Crystal & Symmetry & Functional & Result & expt. \\
\hline
SrPbCu4O4 & P21/c, no. 14 & r²SCAN+U & density 6.61 g/cm³; energy above competing phases 35 meV/atom & - \\
CsNb6S8 & P-6, no. 174 & DFT-PBEsol & density 5.80 g/cm³; states at Fermi level 0.19 per eV per atom & - \\
Ca2Y4Te5Cl2 & R-3m, no. 166 & r²SCAN+rVV10 & density 5.11 g/cm³; energy above competing phases 37 meV/atom; cohesive energy 4.72 eV/atom; states at Fermi level 0.32 per eV per atom & - \\
alpha-silver gallium oxide & R-3m, no. 166 & r²SCAN+rVV10 & density 7.32 g/cm³; energy above competing phases -69 meV/atom; cohesive energy 4.41 eV/atom & - \\
ordered Dy2MgHf0.5Zr0.5O6 & P-1, no. 2 & r²SCAN+rVV10 & density 8.04 g/cm³; energy above competing phases 34 meV/atom & - \\
YI3 & R-3c & DFT (r2SCAN) & density 4.61 g/cm³; energy above competing phases 70 meV/atom; cohesive energy 3.55 eV/atom & YI3 (R-3): cohesive energy = 3.46 eV per atom (heats of formation); YI3 (trigonal, R-3): density = 4.62 g/cm³ \\
Tl3MoF6 & C2/m, no. 12 & DFT (r2SCAN) & density 7.17 g/cm³; energy above competing phases -6 meV/atom; cohesive energy 3.94 eV/atom & - \\
CaRh2O4 & P4122, no. 91 & DFT (r2SCAN) & density 6.04 g/cm³; energy above competing phases 71 meV/atom; cohesive energy 5.05 eV/atom & - \\
Sc2V11Ni3 & P4/mmm, no. 123 & DFT-PBEsol & density 6.44 g/cm³; energy above competing phases 36 meV/atom; states at Fermi level 1.27 per eV per atom & - \\
Pa3Rh3Sb4 & R3m, no. 160 & DFT (r2SCAN) & density 9.22 g/cm³; energy above competing phases 275 meV/atom; cohesive energy 5.23 eV/atom & - \\
CuPdO3 & P-1 & r²SCAN+U & density 6.87 g/cm³; energy above competing phases 25 meV/atom & - \\
ZnCrTe2 & I-42d & DFT (r2SCAN) & density 5.24 g/cm³; energy above competing phases 140 meV/atom; cohesive energy 2.72 eV/atom; states at Fermi level 0.36 per eV per atom & - \\
antiperovskite Sc3InN & - & DFT (r2SCAN) & density 4.95 g/cm³; energy above competing phases -113 meV/atom; cohesive energy 5.13 eV/atom; states at Fermi level 0.47 per eV per atom & - \\
ordered Ba0.5Sr0.5ThV2O6 & Pm, no. 6 & DFT (r2SCAN) & density 7.39 g/cm³; energy above competing phases 29 meV/atom; cohesive energy 6.63 eV/atom & - \\
Li6GeSbSe2 & I4/mmm, no. 139 & vdW-DF3-opt2 & density 3.56 g/cm³; energy above competing phases 101 meV/atom; states at Fermi level 0.19 per eV per atom & - \\
Cs2Tl2PdSn2Te9 & P4/mbm, no. 127 & r²SCAN+rVV10 & density 6.40 g/cm³; energy above competing phases 22 meV/atom; cohesive energy 3.01 eV/atom & - \\
ordered TaW0.5Mo1.5 & P-3m1, no. 164 & DFT (r2SCAN) & density 14.14 g/cm³; energy above competing phases 7 meV/atom; cohesive energy 6.94 eV/atom; states at Fermi level 0.47 per eV per atom & - \\
LiBaN & P213, no. 198 & r²SCAN+rVV10 & density 5.23 g/cm³; energy above competing phases -3 meV/atom; cohesive energy 3.47 eV/atom & - \\
YBi5Ti3MoO18 & P1, no. 1 & DFT (r2SCAN) & density 7.61 g/cm³; energy above competing phases 14 meV/atom; cohesive energy 5.43 eV/atom & - \\
rhombohedral graphite (carbon) & R-3m, no. 166 & r²SCAN+rVV10 & density 2.28 g/cm³; energy above competing phases 0 meV/atom; cohesive energy 7.71 eV/atom; states at Fermi level 0.00 per eV per atom & C (phase not stated): density = 3.52 g/cm³ (denser of two forms listed), cohesive energy = 716.7 kJ/mol (atomization enthalpy at 298 K) \\
BeGeN2 & P-42c, no. 112 & DFT (r2SCAN) & density 4.95 g/cm³; energy above competing phases 6 meV/atom; cohesive energy 5.07 eV/atom & - \\
Ca3ZnO & Pm-3m, no. 221 & DFT (r2SCAN) & density 3.02 g/cm³; energy above competing phases 55 meV/atom; cohesive energy 3.45 eV/atom; states at Fermi level 0.52 per eV per atom & - \\
MgIr2O4 & Fd-3m & DFT (r2SCAN) & density 9.66 g/cm³; energy above competing phases 261 meV/atom; cohesive energy 5.10 eV/atom & - \\
NaW2SbO8 & P1, no. 1 & DFT (r2SCAN) & density 6.47 g/cm³; energy above competing phases 44 meV/atom; cohesive energy 5.63 eV/atom & - \\